First-principles data

Si(100)-(2×1), with one H on each dimer atom, etch step (*Si)2(*SiH)Si(NH2) + HCl(g) → (*Si)2SiCl(NH2) + *SiH2 (HCl breaking the Si-Si dimer bond), 1.18 nm² cell
functional: RPBE//r2SCAN+rVV10
remark: not checked against measurements
energy of the product state with respect to the non-interacting reactants: -0.24 eV

α-cristobalite SiO₂(101) with 4.9 single Si-OH groups per nm², reaction O-AlEt2* + O3 → O-AlEt(CH2CH2-OOOH)* (oxidant's insertion; following O-H* + AlEt3 → O-AlEt2* + C2H6; the grafted Al is bonded to one O and one OH of the surface), surface supercell of 1.63 nm²
functional: RPBE//r2SCAN+rVV10
remark: not checked against measurements
overall reaction energy, from the separated reactants to the product: -1.48 eV
energy of reaction from isolated reactants to product, at the best site identified: -1.57 eV

surface reaction CH₂C(O)CHCO(ads) + O(ads) → CHC(O)CHCO(ads) + OH(ads) on Rh(100)
functional: optB88-vdW//rev-vdW-DF2
remark: not checked against measurements
reaction energy with each species adsorbed separately: 0.38 eV

bond scission in Ta(CH₃O)₄(NH₃)* to give Ta(CH₃O)₄* and NH₃* on the N-terminated ε-TaN(101̄1) slab
functional: rev-vdW-DF2
remark: this method puts whole depositions too far uphill
reaction energy with each species adsorbed separately: -0.99 eV

reaction Ti(N(CH3)2)4* + H* → Ti(N(CH3)2)3* + HN(CH3)2* on Si/Ti-terminated C54-TiSi2(131) (axes a < b < c)
functional: rev-vdW-DF2
remark: this method puts whole depositions too far uphill
reaction energy with each species adsorbed separately: -1.80 eV

SiH₃CH₃* dissociating to SiH₂CH₃* + H* on Ni/Si-terminated NiSi(111) at 1.9 Me-amd/nm², 1.54 nm² cell, Me-amd: N,N'-dimethylacetamidinate
functional: r2SCAN+rVV10//rev-vdW-DF2
remark: not checked against measurements; the layer rearranges into a higher form than its reference, and a lower one may exist; the search may have missed a lower arrangement of the layer
reaction energy with each species adsorbed separately: -1.06 eV

a-Zr₂Al₂O₇, reaction Zr-O + HCl → Zr-Cl + H-O of one molecule with one Zr-O bond, selected Zr–O bond, r = 2.17 Å, low TS and product energy, Zr (attacked) bound to 7 O, O (leaving) bound to 1 Al and 2 Zr at 99° and 138° to the bond
functional: r2SCAN on r2SCAN+rVV10 geometries
remark: the same calculation in r2SCAN+rVV10 missed its lab check on reaction energies; a learned potential made the glass; other bonds change too; the search is unsure in glasses with a metal; the molecule falls apart with no barrier; the attacked bond doesn't fully break
energy of reaction from the separated gas molecule and glass, negative when energetically favored: 0.07 eV

surface reaction SiHOCH₃(a) → CH₃O(a) + SiH(a) on ZrSi₂(021) terminated by Si (cell with c < a < b)
functional: r2SCAN+rVV10//rev-vdW-DF2
remark: not checked against measurements
reaction energy with each species adsorbed separately: -0.90 eV

the reaction H2O* → OH* + H* on Ir(111) precovered with 1.9 (MeCp) per nm², 1.61 nm² cell
functional: r2SCAN+rVV10//rev-vdW-DF2
remark: not checked against measurements
reaction energy with each species adsorbed separately: -0.02 eV

dimerized Si₀.₅Ge₀.₅(100)-(2×1) with all dimer atoms singly capped by chlorine, etch step (*Si)SiCl3 + *Ge-Cl → *Si-*Ge + SiCl4(g), where the two that stay were already bonded before the step (SiCl4 leaving, with a neighbour's Cl; once the site has reacted with 2 HCl), starting coordination of the Si site: 3 Cl at 2.04, 2.04, 2.04 Å + 1 Si at 2.38 Å, scissile bond 2.38 Å, A_cell = 1.22 nm²
functional: r2SCAN+rVV10
remark: this method missed its lab check on desorption; includes the strain of a crowded layer; may include the relief of strain in an etched pit; one random arrangement of the alloy
reaction energy for infinitely separated products: 0.70 eV
E_des of the gaseous product: 0.12 eV

reaction Ti(NH2)Cp2* → TiCp2* + NH2* on N/Ti-terminated TiN(100)
functional: r2SCAN+rVV10//rev-vdW-DF2
remark: this method puts whole depositions too far uphill
reaction energy with each species adsorbed separately: 1.39 eV

the reaction Al(C2H5)3* + RuCl4* → Al(C2H5)3Cl* + RuCl3* on Al/Ru-terminated RuAl(110)
functional: RPBE//rev-vdW-DF2
remark: this method puts whole depositions too far uphill; a bond is so stretched that an adsorbate may be little more than its pieces
reaction energy with each species adsorbed separately: 1.02 eV

hydroxylated bixbyite In₂O₃(111), with 3.4 bridging OH per nm², reaction O-H* + SiCl4 → O-SiCl3* + HCl (first ligand exchange), simulation cell of area 1.78 nm²
functional: RPBE//r2SCAN+rVV10
remark: not checked against measurements
reaction energy from separated reactants to separated products: -0.30 eV
ΔE (separated reactants → adsorbed products, before desorption): -0.07 eV
ΔE_des (gaseous product): -0.23 eV

reaction SiF₄* → SiF₃* + F* on Ru/Si-terminated CsCl-type RuSi(110) precovered with 3.1 Cl per nm², A = 0.97 nm²
functional: RPBE//rev-vdW-DF2
remark: not checked against measurements
reaction energy with each species adsorbed separately: -0.01 eV

Al(CH₃)₃* → Al(CH₃)₂* + CH₃* step on a mixed Al/Ni-terminated NiAl(110) slab carrying 2.4 co-adsorbed acac per nm², 1.64 nm² cell, acac: acetylacetonate
functional: r2SCAN+rVV10//rev-vdW-DF2
remark: this method puts whole depositions too far uphill
reaction energy with each species adsorbed separately: -0.66 eV

reaction MoO(acac)2* → MoO(acac)* + acac* on Mo(111), acac: acetylacetonate
functional: rev-vdW-DF2
remark: this method puts whole depositions too far uphill
reaction energy with each species adsorbed separately: -0.48 eV

*Co(CH₂CHCH₂) → *Co(CH₂CHCH) + *H on the Co/Si-terminated CoSi₂(110) facet
functional: r2SCAN+rVV10//rev-vdW-DF2
remark: this method puts whole depositions too far uphill
reaction energy with each species adsorbed separately: -0.01 eV

otherwise clean GaAs(111)B-2×2, reaction C(CH3)3* → H* + CH2C(CH3)2(g) (β-hydride elimination; the group's β H atom goes to the As atom that bore the alkyl) at two atoms of one trimer (As-C(CH3)3 and bare As), surface supercell of 1.66 nm²
functional: RPBE//r2SCAN+rVV10
remark: not checked against measurements; other bonds change too; the initial surface has a lower form
reaction energy ΔE_r to the isolated products: 0.42 eV
surface reaction energy excluding product desorption: 0.62 eV

NH₂/OH/NH-terminated a-Si₂N₂O (1.7, 3.4 and 3.4 groups/nm², respectively), etch step (*N)(*O)2Si(NH2) + HF(g) → (*N)(*O)SiF(NH2) + *OH (HF breaking the Si-O back bond, with a neighbouring group of the surface as the proton's relay), cleavage of the 1.63 Å bond of the Si initially coordinated by O at 1.63 and 1.64 Å and N at 1.71 and 1.72 Å, cell area 1.18 nm²
functional: r2SCAN+rVV10
remark: not checked against measurements; its edge-sharing tetrahedra may be unusually reactive; one patch of a glass that a learned potential made; one site of one small amorphous model; the surface is metastable, as it has a lower form
energy of the product state with respect to the non-interacting reactants: -0.34 eV

the reaction CH3CH2CH2* → CH3CH2CH* + H* on Al/Cu-terminated θ-CuAl2(101)
functional: r2SCAN+rVV10//rev-vdW-DF2
remark: not checked against measurements
reaction energy with each species adsorbed separately: 0.46 eV

boron-doped amorphous silica (4 B per 15 Si, Si₃₀B₈O₇₂ supercell), reaction B-O + HCl → B-Cl + H-O of one molecule with one B-O bond, minimum over the sampled bonds of this type
functional: r2SCAN on r2SCAN+rVV10 geometries
remark: the same calculation in r2SCAN+rVV10 missed its lab check on reaction energies; the glass is a bond-switching model
energy of reaction from the separated gas molecule and glass, negative when energetically favored: -0.20 eV

the reaction CHCC* → CCC* + H* on Al-terminated D023-ZrAl3(110)
functional: optB88-vdW//rev-vdW-DF2
remark: not checked against measurements
reaction energy with each species adsorbed separately: -0.27 eV

reaction Al(N(CH3)2)(Cp)* → Al(Cp)* + N(CH3)2* on Al/Cu-terminated η2-CuAl(001) (axes b < c < a)
functional: RPBE//rev-vdW-DF2
remark: this method puts whole depositions too far uphill
reaction energy with each species adsorbed separately: 0.16 eV

reaction Hf(cyclo[CCHCHCHCH])Cl3* → HfCl3* + cyclo[CCHCHCHCH]* on Si-terminated HfSi(210) (axes b < c < a)
functional: optB88-vdW//rev-vdW-DF2
remark: this method puts whole depositions too far uphill; an adsorbate's ring lies on the surface, and has nearly left its metal
reaction energy with each species adsorbed separately: -0.08 eV

HCO(a) → CO(a) + H(a) on the Al-terminated (101̄1) face of Ni₂Al₃
functional: rev-vdW-DF2
remark: not checked against measurements
reaction energy with each species adsorbed separately: 1.01 eV

bare NiO(100) surface, etch step SF4(g) → F (on 1 Ni) + SF3 (on 2 Ni and 1 O), with the surface's Ni-O parted (SF4 breaking its S-F bond), cell area 1.38 nm²
functional: rev-vdW-DF2//r2SCAN+rVV10
remark: not checked against measurements; no Hubbard U
reaction energy ΔE_r from the isolated reactants to the product: -0.69 eV

fivefold site on the (011̄2) surface of GaF₃, ligand transfer F* + Ga(NMe2)3 → NMe2* + GaF(NMe2)2, which hands NMe2 to a top Ga atom (originally bonded to 5 F), cell area 2.01 nm²
functional: rev-vdW-DF2//r2SCAN+rVV10
remark: not checked against measurements; other bonds change too
reaction energy from the separated reactants to the separated products: -0.50 eV
E_des(product): 1.85 eV

reaction Hf(CH3O)(MeCp)2(NH)* → Hf(MeCp)2(NH)* + CH3O* on Hf/N-terminated HfN(100)
functional: r2SCAN+rVV10//rev-vdW-DF2
remark: this method puts whole depositions too far uphill; an adsorbate's ring lies on the surface, and has nearly left its metal
reaction energy with each species adsorbed separately: -0.34 eV

hydroxylated monoclinic HfO₂(1̄11) with 2.3×10¹⁴ cm⁻² terminal and 2.3×10¹⁴ cm⁻² bridging OH groups, reaction O-H* + FeCp2 → O-Fe(C5H5)* + CpH (first ligand exchange), surface supercell of 1.31 nm²
functional: r2SCAN+rVV10
remark: not checked against measurements; the path was followed in a higher electronic state
reaction energy ΔE, separated reactants → adsorbed products (before desorption): 0.66 eV
energy required to desorb the gaseous product: 0.12 eV

fluorinated α-Al₂O₃(0001) with 15.3 F/nm², ligand transfer F* + Al(C2H5)3 → C2H5* + AlF(C2H5)2, which hands C2H5 to a top Al atom (originally bonded to 3 O and 3 F), cell area 1.37 nm²
functional: HSE06-D3(BJ)//r2SCAN+rVV10
remark: not checked against measurements; a surface atom is also pulled from its site; the product has a lower form
reaction energy from the separated reactants to the separated products: 2.06 eV
E_des(product): 1.89 eV

CHCHCHCHCH(a) → CHCHCHCHC(a) + H(a) on the Si-terminated (110) face of Mo₅Si₃
functional: RPBE//rev-vdW-DF2
remark: not checked against measurements
reaction energy with each species adsorbed separately: -0.16 eV

H-covered Ge(111) surface, apart from the reacting sites, reaction F* + H* → HF(g) (recombinative desorption) at two neighbouring top atoms (Ge-F and Sn-H), surface supercell of 1.25 nm²
functional: RPBE//r2SCAN+rVV10
remark: not checked against measurements
reaction energy ΔE_r to the isolated products: 0.97 eV
surface reaction energy excluding product desorption: 0.91 eV
energy required to desorb the gaseous product: 0.07 eV